First-principles data

| Formula | Space group | System | Method | Remark | Result |
|---|---|---|---|---|---|
| Si2H6 adsorbed on Si-terminated CoSi2(111) precovered with 2.7 Me-amd per nm² | - | 1.49 nm² cell, Me-amd: N,N'-dimethylacetamidinate | r2SCAN+rVV10//rev-vdW-DF2 | the same calculation in rev-vdW-DF2 missed its lab check on clean surfaces; the layer has a lower arrangement that the search missed | ΔE$_{ads}$ (negative for stable adsorption) -0.45 eV |
| gas-phase dissociative ionization e⁻ + MnEt(CO)5 → Mn(CO)5⁺ + C2H5 + 2 e⁻ | - | - | B2GP-PLYP-D3(BJ)//ωB97X-D3(BJ) | not checked against measurements | E$_{th}$ (thermochemical, 0 K) 10.02 eV |
| MoS2 | P63/mmc | 2H polytype, in shear on (0001) along [2-1-10], other stresses relaxed | r2SCAN+rVV10 | - | min. Mo-S distance at max. stress (neighbors defined at zero strain) 2.4 Å; d$_{max}$(Mo–S) at peak stress over pairs that are neighbors at zero strain 2.41 Å |
| w-ZnS:Mg with Mg at 4.17% of cation sites | - | stress-free, one quasi-random Zn46Mg2S48 cell, single domain | PBEsol | not checked against measurements | piezoelectric charge coefficient (d33) 2.2 pm/V; piezoelectric charge coefficient (d31) -1.4 pm/V; piezoelectric charge coefficient (d15) -3.9 pm/V; piezoelectric strain coefficient d33,f of a laterally clamped film, along c 1.33 pm/V |
| splitting of adsorbed WOF into adsorbed WF and one O adatom on the Si-terminated (112) face of tetragonal WSi$_{2}$ precovered with oxygen at an areal density of 9.6 atoms/nm² | - | 1.24 nm² cell | RPBE//rev-vdW-DF2 | the layer has a lower arrangement that the search missed; the barrier may be too high, as the path starts above the reactants' lowest state; the saddle has no imaginary mode on a rigid slab; the surface itself rearranges; the layer rearranges into a higher form than its reference, and a lower one may exist; the search may have missed a lower arrangement of the layer; may include a further rebuilding of the surface; the barrier may be too low, as DFT didn't follow the whole path | change in transition-state energy from the clean surface, with both energies relative to the gas 1.21 eV |
| β-gallium sesquioxide | C2/m, No. 12 | Be$_{Ga}$-Cl$_{O}$ pair, charge +2, on the O site with 3 Ga at 1.84 to 1.94 Å and the Ga site with 4 O at 1.84 to 1.87 Å, atom: Be with 3 O at 1.57 to 1.62 Å and 1 Cl at 2.31 Å, part of the defect | HSE06 ΔSCF on r2SCAN geometries | such values missed their lab check, which had only other elements; the ground state's spin is unsure | Be 1s core-level shift with respect to Be_Ga in the -1 charge state 1.29 eV |
| dipalladium silicide | P$\bar{6}$2m, No. 189 | point defect Cd$_{Pd}$, the lowest of the inequivalent sites | r2SCAN | - | Bader charge on Cd 0.54 e; local magnetic moment on Cd 0 μ_B; relaxation volume ΔV$_{rel}$ 5.6 Å3; closest Cd-Pd contact 2.76 Å; closest Cd-Si contact 2.77 Å |
| a-In-Ga-O (cation ratio In:Ga = 3:1) | - | O atom (bonded to 3 In; 3.95 Å from the defect) at interstitial H (charge -1; as a hydroxyl; nearest metals In at 2.4 Å, In at 2.6 Å, In at 2.8 Å, In at 2.8 Å and In at 3.5 Å) | LAK on r2SCAN geometries | such values missed their lab check; a learned potential made the glass; it may ionize in a larger cell; metals trap two of the electrons, and in HSE06 such forms are almost never as stable as charge +1; includes a lasting rearrangement of the glass | ¹⁷O quadrupole coupling C_Q (eQV_zz/h) 3.64 MHz |
| diamond cubic elemental silicon | - | N$_{Si}$-Pt$_{Si}$ pair, net spin 0 μB at charge +1 and 1 μB at charge 0 | r2SCAN + one-dimensional multiphonon theory with HSE06 coupling | one charge is never the lowest (negative U); from an extrapolated curve; other routes probably dominate; such values missed their lab check badly, and real capture can be far faster | direct MPE hole capture cross section at 300 K (initial charge 0) 8.6e-17 cm² |
| amorphous In-Ga-Zn oxide (In:Ga:Zn = 1:3:6) | - | O atom (bonded to 1 In and 3 Zn; 2.82 Å from the defect) at an O vacancy holding two H (charge 0; as two H on metals; the missing O was bonded to 1 Ga and 3 Zn; nearest metals Ga at 1.6 Å, Zn at 2.1 Å, Zn at 2.2 Å, Zn at 2.7 Å and Zn at 3.4 Å) | r2SCAN | not checked against measurements; a learned potential made the glass; with the core hole its sign may differ | O 1s XPS binding energy shift (initial-state approximation) referenced to the mean of all O sites in the defect-free film -0.04 eV; O 1s BE shift (initial state only, same atom, defective minus pristine) -0.15 eV |
| short-circuited V(111)/ZrO$_{2}$(111)/V(111) capacitor with the film in the ferroelectric Pca2_1 phase | - | 6 cation planes thick, bcc V strained to fit the film, abrupt single-domain model, polarization counted from cubic fluorite | HSE06 band edges on the r2SCAN+rVV10 line-up | this method missed its lab check; an electrode reconstructed | electron Schottky barrier height with polarization pointing away from the interface 1.27 eV; Φ$_{n}$ (P pointing toward the interface) 1.43 eV; depth of the valence-band maximum below the electrode Fermi level (P away from the interface) 4.23 eV; hole Schottky barrier height with polarization pointing toward the interface 4.08 eV |
| a-In-Zn-O (cation ratio In:Zn = 5:1) | - | In atom (bonded to 6 O at 2.06 to 2.33 Å), defect-free, quenched sample 6 | r2SCAN | such values missed their lab check, which had only other elements; a learned potential made the glass | ¹¹⁵In quadrupole coupling C_Q (eQV_zz/h) 278 MHz; quadrupolar asymmetry parameter η$_{Q}$ 0.28 |
| amorphous Ga-Zn oxide (Ga:Zn = 1:1) | - | O atom (bonded to 1 Ga and 3 Zn; 3.28 Å from the defect) at interstitial H (charge -1; as a hydroxyl; nearest metals Zn at 2.3 Å, Zn at 2.4 Å, Ga at 2.6 Å, Zn at 2.9 Å and Ga at 2.9 Å) | HSE06 on r2SCAN geometries | such values missed their lab check; a learned potential made the glass; metals trap two of the electrons; includes a lasting rearrangement of the glass | ¹⁷O quadrupole coupling C_Q (eQV_zz/h) -2.63 MHz |
| amorphous In-Ga-Zn-O (In:Ga:Zn = 2:3:1) | - | O atom (bonded to 1 In and 2 Ga; to 2 In and 2 Ga without the defect; 3.48 Å from the defect) at interstitial H (charge +1; as a hydroxyl; nearest metals Ga at 2.5 Å, In at 2.6 Å, Ga at 2.7 Å, In at 2.9 Å and Ga at 2.9 Å) | HSE06 on r2SCAN geometries | such values missed their lab check; a learned potential made the glass | ¹⁷O quadrupole coupling C_Q (eQV_zz/h) -2.71 MHz |
| Mg at the Ir/β-Si$_{3}$N$_{4}$ coincidence phase boundary, (111) plane of Ir against (0001) plane of β-Si$_{3}$N$_{4}$ | - | substituting on the most compressed Ir site, one solute atom per 1.60 nm², matched at 25:3 surface cells, rotated by 30°, Si3N4 strained by 3.2% and 3.2% | r2SCAN | not checked against measurements; an idealized interface, with no sites tried inside the Si3N4 | solute segregation energy, referenced to a substitutional site in bulk Ir (negative values favour segregation) 0.46 eV |
| rhombohedral dibismuth tritelluride | - | point defect Co$_{Bi}$ | r2SCAN+rVV10 | this charge state isn't settled | r$_{min}$(Co–Te), charge state q = 0 2.63 Å; off-center distance of the Co dopant, charge state 0 0.36 Å |
| GaSb | F-43m | P on Sb's site at the Ga core of the 90° Shockley partial, Burgers vector 1/6⟨112⟩, line along ⟨110⟩, glide plane (111), core structure: glide set, with the double-period reconstruction, one defect per 17.3 Å of line | r2SCAN | - | nearest-neighbour distance of P in the bulk, charge state 0 2.43 Å; Lowdin charge of P, bulk defect in charge state 0 -0.05 e; relaxation volume Ω$_{rel}$ in the bulk for charge state 0 -19.8 Å3 |
| carbon | Fd$\bar{3}$m, No. 227 | point defect Co$_{C}$, net spin 1 μB at charge 0 and 2 μB at charge -1 | DD-r2SCAN | such values missed their lab check | energy released on relaxing charge state 0 from the equilibrium geometry of charge state -1 to its own 0.23 eV; Huang–Rhys factor in charge state 0, starting from the geometry of charge state -1 4.4; energy of the effective phonon mode at charge 0, 1D configuration coordinate for the 0/-1 transition 53 meV; energy released on relaxing charge state -1 from the equilibrium geometry of charge state 0 to its own 0.24 eV; Huang–Rhys factor in charge state -1, starting from the geometry of charge state 0 4.5; energy of the effective phonon mode at charge -1, 1D configuration coordinate for the 0/-1 transition 54 meV |
| Si(OSiH$_{3}$)(SiH$_{3}$)$_{2}$-SiH$_{3}$ + HF$_{2}$⁻ reaction in water (Si-Si cleavage, cluster model of Si under native SiO_x) | - | 3 further explicit waters, etchant at 1 mol/L, associative path | PBE0-D3(BJ)/SMD//B3LYP-D4 | this method missed its lab check | free energy of the pre-reaction complex with respect to the isolated reactants at 25 °C 32.7 kJ/mol; ΔG(separated reactants → TS1) for Si-F formation with 2 H transfers at 25 °C 57.9 kJ/mol; G(first intermediate, adduct) − G(separated reactants) at 25 °C 54.9 kJ/mol; ΔG(IM2) relative to isolated reactants (bond cleaved, new group on central atom, T = 25 °C) 86.2 kJ/mol; product-complex free energy at 25 °C, referenced to the free reactants -51.6 kJ/mol |
| breaking of the Si-Ge bond in a cluster model of SiGe, SiH$_{2}$(GeH$_{3}$)-GeH$_{3}$, on reaction with OH⁻ in the aqueous phase | - | 6 further explicit waters, etchant at 1 mol/L, associative path | PBE0-D3(BJ)/SMD//B3LYP-D4 | this method missed its lab check; the change with temperature is unreliable; ωB97M-V's barriers for Ge and SiGe are far above those from measured etch rates | log10(k$_{Eyring}$/s⁻¹) per bond at 80 °C with 1 mol/L etchant 3.0 |
| a Si dangling bond (backed by one Ge, one O and one Si) near the interface of SiO2 on Si0.5Ge0.5(001) strained to Si | - | 0.7 Å into the Si0.5Ge0.5 from interface 2, total charge 0, reaction: Si-H + H′2 → Si-H′ + HH′ | RPBE | one path at one site in one model; the reactants have a lower arrangement; the same calculation in HSE06 missed its lab check | initial state (IS) energy with the noninteracting neutral passivated defect and H$_{2}$ gas molecule as the reference 1.02 eV |
| bixbyite-phase Y$_{2}$O$_{3}$(111) after hydroxylation, with 3.1 OH/nm² in bridging positions | - | surface O atom (bonded to 3 Y, and to In of the adsorbate; 0.2 Å below the adsorbate-free surface's top heavy atom; one of 2 alike) beside the adsorbed product of the step O-H* + InMe3 → O-InMe2* + CH4, coverage 0.52 per nm² | r2SCAN on r2SCAN+rVV10 geometries | the product may have lower forms | Bader atomic charge q(O) in the electronic ground state -1.42 e; Bader atomic charge q(O) in the core-hole final state, hole charge counted -0.85 e; max–min spread in initial-state O 1s chemical shifts among like atoms 0.07 eV |
| Ti | P63/mmc | He trapped at a vacancy, He next to 3 Ti | RPBE on rescaled r2SCAN geometries | not checked against measurements | E$_{b}$ of interstitial He to the vacancy (no ZPE, E$_{b}$ > 0 for attraction) 1.32 eV; zero-point-corrected vacancy binding energy E$_{bind}$ of interstitial He (ZPE from r2SCAN, positive when binding is favorable) 1.37 eV |
| β-Si$_{3}$N$_{4}$(0001) with respective NH$_{2}$ and NH surface densities of 6.0 and 6.0 nm⁻² | - | reaction N-H* + Al(OMe)3 → N-Al(OMe)2* + MeOH (first ligand exchange), 1.50 nm² cell | transition-state theory on RPBE//r2SCAN+rVV10 | r2SCAN+rVV10 missed its lab check on barriers; a higher saddle may lie on the way; a lower path may exist | log10 of the rate constant (s⁻¹) for reaction from the adsorbed state at 100 °C -17.4; log10 of the rate constant (s⁻¹) for reaction from the adsorbed state at 200 °C -11.4; log10 of the rate constant (s⁻¹) for reaction from the adsorbed state at 300 °C -7.5; log10 of the rate constant (s⁻¹) for reaction from the adsorbed state at 400 °C -4.7 |